Computed values

compound & symmetry & case & theory & remark & result \\
\hline
4H-carborundum & - & N at an interstitial site (N$_{\mathrm{i}}$), 4H polytype, charge +1, C1 but nearly Cs symmetry, local vibrational mode: the 2nd highest of 3, mostly of atoms other than the defect's N & r2SCAN & may lie within the host's longitudinal optical band & fraction of the mode's kinetic energy on a C atom 1.32 Å from the defect's N atom 0.72; mode kinetic energy fraction on the larger contributor of 2 nearby Si atoms 0.11; normalised kinetic energy distribution (KED) weight of the Si atom contributing less to the mode out of 2 nearby 0.11 \\
corundum (aluminum(III) oxide) & - & O-C pair (O$_{\mathrm{i}}$–C$_{\mathrm{Al}}$), charge +2, C1 symmetry, local vibrational mode: the 2nd highest of 5 & r2SCAN & - & fractional contribution of the defect's carbon atom to the kinetic energy of the mode 0.70; fractional contribution to the kinetic energy of the mode from one oxygen atom located 1.37 Å from the defect carbon 0.12; mode kinetic energy fraction on O at 1.40 Å from the defect C atom (higher value of 2 such neighbors) 0.05; fractional contribution to the mode's kinetic energy from the smaller contributor of 2 oxygen atoms 1.40 Å from the defect's carbon 0.04; fractional contribution of the defect's oxygen atom to the kinetic energy of the mode 0.04; angle between the c axis and the displacement of the defect C atom 74 ° \\
β-trisilicon tetranitride & - & Hf-B pair (Hf$_{\mathrm{Si}}$–B$_{\mathrm{Si}}$), charge -1, C1 but nearly Cs symmetry, local vibrational mode: the 2nd highest of 3, in a phonon gap & r2SCAN & - & fractional contribution to the kinetic energy of the mode from one nitrogen atom located 1.78 Å from the defect boron 0.04; angle between the c axis and the displacement of the defect B atom 81 ° \\
alpha-gallium mononitride & - & H-Si pair (H$_{\mathrm{i}}$–Si$_{\mathrm{Ga}}$), charge 0, Cs symmetry, local vibrational mode: the 10th highest of 11, in a phonon gap & r2SCAN & - & fractional contribution of the defect's silicon atom to the kinetic energy of the mode 0.44; KE(N)/KE(mode) for N at 1.82 Å from defect Si (maximum over 3 such atoms) 0.10; KE(N)/KE(mode) for N at 1.82 Å from defect Si (2nd highest ratio of 3 such atoms) 0.09; mode kinetic energy fraction on the larger contributor of 2 nearby Ga atoms 0.07; normalised kinetic energy distribution (KED) weight of the Ga atom contributing less to the mode out of 2 nearby 0.07; fractional contribution to the kinetic energy of the mode from one nitrogen atom located 1.94 Å from the defect silicon 0.04 \\
bixbyite In2O3 & Ia-3 & C on O's site next to Ge on In's site, charge +3, C1 symmetry, local vibrational mode: the 3rd highest of 4 & r2SCAN & - & fractional contribution to the kinetic energy of the mode from one oxygen atom located 1.29 Å from the defect carbon 0.42; fractional contribution to the kinetic energy of the mode from one oxygen atom located 1.28 Å from the defect carbon 0.39; fractional contribution of the defect's carbon atom to the kinetic energy of the mode 0.18 \\
periclase (magnesium monoxide) & - & H-N pair (H$_{\mathrm{i}}$–N$_{\mathrm{O}}$), charge 0, C3v symmetry, local vibrational mode: the 2nd highest of 2, a bend or wag of H across its bond to N, 2-fold degenerate & r2SCAN & - & fractional contribution of the defect's hydrogen atom to the kinetic energy of the mode 0.94 \\
c-elemental silicon & - & N-C pair (N$_{\mathrm{i}}$–C$_{\mathrm{i}}$), charge 0, Cs symmetry, local vibrational mode: the 3rd highest of 6, shared by the defect's N and C & r2SCAN & - & fractional contribution of the defect's carbon atom to the kinetic energy of the mode 0.36; fractional contribution of the defect's nitrogen atom to the kinetic energy of the mode 0.33; fraction of the mode's kinetic energy on a Si atom 1.77 Å from the defect's N atom 0.15; fraction of the mode's kinetic energy on a Si atom 1.74 Å from the defect's N atom 0.14; angular deviation from ⟨100⟩ of the motion of the carbon atom in the defect 22 ° \\
diamond (carbon) & - & B at an interstitial site (B$_{\mathrm{i}}$), charge +1, Cs but nearly C2v symmetry, local vibrational mode: the highest of 2, mainly a stretch of C-B & r2SCAN & the structure may be metastable in r2SCAN & fractional contribution of the defect's boron atom to the kinetic energy of the mode 0.51; fraction of the mode's kinetic energy on a C atom 1.32 Å from the defect's B atom 0.47; angular deviation from ⟨100⟩ of the motion of the boron atom in the defect 10 ° \\
hafnium(IV) silicate (HfSiO$_4$) & I4$_1$/amd, No. 141 & H-Al pair (H$_{\mathrm{i}}$–Al$_{\mathrm{Si}}$), charge 0, C1 symmetry, local vibrational mode: the 3rd highest of 4, a bend or wag of H across its bond to O, in a phonon gap & r2SCAN & - & fractional contribution of the defect's hydrogen atom to the kinetic energy of the mode 0.72; fractional contribution to the kinetic energy of the mode from one oxygen atom located 0.98 Å from the defect hydrogen 0.14; angle between the c axis and the displacement of the defect H atom 19 ° \\
wurtzite aluminium nitride & P6$_3$mc, No. 186 & Be-B pair (Be$_{\mathrm{Al}}$–B$_{\mathrm{Al}}$), charge -1, C1 symmetry, local vibrational mode: the only one, in a phonon gap & r2SCAN & - & fractional contribution of the defect's boron atom to the kinetic energy of the mode 0.12; fractional contribution to the kinetic energy of the mode from one nitrogen atom located 1.70 Å from the defect boron 0.10; fractional contribution to the kinetic energy of the mode from one nitrogen atom located 1.62 Å from the defect boron 0.07; fractional contribution of the defect's beryllium atom to the kinetic energy of the mode 0.06; fractional contribution to the kinetic energy of the mode from one nitrogen atom located 1.67 Å from the defect boron 0.05; fractional contribution to the kinetic energy of the mode from one nitrogen atom located 1.87 Å from the defect beryllium 0.02 \\
diamond-cubic germanium & Fd-3m, No. 227 & H-P pair (H$_{\mathrm{i}}$–P$_{\mathrm{Ge}}$), at the measured lattice, charge 0, C3v symmetry, local vibrational mode: the 3rd highest of 4, 2-fold degenerate & r2SCAN & the structure may be metastable in r2SCAN & fractional contribution of the defect's phosphorus atom to the kinetic energy of the mode 0.74; fraction of the mode's kinetic energy on a Ge atom 2.38 Å from the defect's P atom (largest fraction among 3 such atoms) 0.08; kinetic energy fraction of the mode localized on the 2nd largest contributor of the 3 Ge neighbors at 2.38 Å from the defect P 0.08; squared amplitude of the normalised mass-weighted eigenvector on a Ge atom 2.38 Å from the defect P, 3rd largest of 3 such values 0.08 \\
alpha-quartz silicon(IV) oxide & - & H-vacancy pair (H$_{\mathrm{i}}$–V$_{\mathrm{O}}$), charge -1, C1 symmetry, local vibrational mode: the highest of 2, mainly a stretch of Si-H & r2SCAN & - & fractional contribution of the defect's hydrogen atom to the kinetic energy of the mode 0.97; fraction of the mode's kinetic energy on a Si atom 1.53 Å from the defect's H atom 0.02; angle between the c axis and the displacement of the defect H atom 61 ° \\
monoclinic HfO2 & P21/c & C on O's site next to interstitial H, charge +1, at a 3-fold site of O, C1 symmetry, local vibrational mode: the highest of 3, mainly a stretch of C-H & r2SCAN & - & fractional contribution of the defect's hydrogen atom to the kinetic energy of the mode 0.93; fractional contribution of the defect's carbon atom to the kinetic energy of the mode 0.07 \\
cubic Y2O3 & Ia-3 & Al on Y's site next to interstitial H, charge +1, C1 symmetry, local vibrational mode: the 4th highest of 6 & r2SCAN & the structure may be metastable in r2SCAN; may lie within the host's longitudinal optical band & fraction of the mode's kinetic energy on a nearby O atom 0.17; fractional contribution of the defect's aluminum atom to the kinetic energy of the mode 0.15; fractional contribution to the kinetic energy of the mode from one oxygen atom located 1.83 Å from the defect aluminum 0.14; fractional contribution to the kinetic energy of the mode from one oxygen atom located 1.82 Å from the defect aluminum 0.07; mode kinetic energy fraction on O at 1.85 Å from the defect Al atom (higher value of 2 such neighbors) 0.06; fractional contribution to the mode's kinetic energy from the smaller contributor of 2 oxygen atoms 1.85 Å from the defect's aluminum 0.02 \\
HfZrO4 & Pc & Y on Zr's site next to interstitial H, polar orthorhombic phase, Hf and Zr in alternate (001) planes, charge -2, C1 symmetry, local vibrational mode: the 3rd highest of 3 & r2SCAN & - & fractional contribution of the defect's hydrogen atom to the kinetic energy of the mode 0.92; fractional contribution to the kinetic energy of the mode from one oxygen atom located 2.23 Å from the defect hydrogen 0.03; fractional contribution to the kinetic energy of the mode from one oxygen atom located 2.28 Å from the defect hydrogen 0.02 \\
zincblende Si$_{0.5}$Ge$_{0.5}$ & F-43m, No. 216 & O-H pair (O$_{\mathrm{i}}$–H$_{\mathrm{i}}$), an ordered alloy, charge +1, C1 symmetry, local vibrational mode: the highest of 5 found about its light atoms, mainly a stretch of O-H & r2SCAN & further local modes may be missing & fractional contribution of the defect's hydrogen atom to the kinetic energy of the mode 0.94; fractional contribution of the defect's oxygen atom to the kinetic energy of the mode 0.06; angular deviation from ⟨110⟩ of the motion of the hydrogen atom in the defect 5 ° \\
wurtzite zinc monoxide & P6$_3$mc, No. 186 & P dopant on a Zn site (P$_{\mathrm{Zn}}$), charge +3, C3v symmetry, local vibrational mode: the 3rd highest of 3 found about its light atoms, mostly of atoms other than the defect's P & r2SCAN & further local modes may be missing & KE(O)/KE(mode) for O at 1.57 Å from defect P (maximum over 4 such atoms) 0.27; KE(O)/KE(mode) for O at 1.57 Å from defect P (2nd highest ratio of 4 such atoms) 0.25; mode kinetic energy fraction on O at 1.57 Å from the defect P atom (3rd highest value among 4 such neighbors) 0.24; mode kinetic energy fraction on the 4th largest contributor of the 4 O neighbours 1.57 Å from the defect's P 0.23 \\
indium gallium zinc oxide (InGaZnO$_4$) & P2/m, No. 10 & Si-N pair (Si$_{\mathrm{Ga}}$–N$_{\mathrm{O}}$), Ga and Zn ordered in rows, charge +2, C1 symmetry, local vibrational mode: the highest of 3, shared by the defect's N and Si & r2SCAN & - & fractional contribution of the defect's nitrogen atom to the kinetic energy of the mode 0.40; fractional contribution of the defect's silicon atom to the kinetic energy of the mode 0.39; fractional contribution to the kinetic energy of the mode from one oxygen atom located 1.65 Å from the defect silicon 0.15; fractional contribution to the kinetic energy of the mode from one oxygen atom located 1.59 Å from the defect nitrogen 0.03 \\
monoclinic zirconium(IV) oxide & - & Si dopant on a Zr site (Si$_{\mathrm{Zr}}$), charge 0, C1 symmetry, local vibrational mode: the 3rd highest of 3 & r2SCAN & the structure may be metastable in r2SCAN; may lie within the host's longitudinal optical band & fractional contribution of the defect's silicon atom to the kinetic energy of the mode 0.35; fractional contribution to the kinetic energy of the mode from one oxygen atom located 1.66 Å from the defect silicon 0.22; fractional contribution to the kinetic energy of the mode from one oxygen atom located 1.67 Å from the defect silicon 0.18; fractional contribution to the kinetic energy of the mode from one oxygen atom located 1.71 Å from the defect silicon 0.12 \\
zinc-blende AlAs & F-43m & O on As's site next to interstitial H, charge 0, Cs symmetry, local vibrational mode: the 3rd highest of 10 found about its light atoms, a bend or wag of H across its bonds to Al and Al & r2SCAN & further local modes may be missing & fractional contribution of the defect's hydrogen atom to the kinetic energy of the mode 0.86; fractional contribution of the defect's oxygen atom to the kinetic energy of the mode 0.09; angular deviation from ⟨110⟩ of the motion of the hydrogen atom in the defect 0 ° \\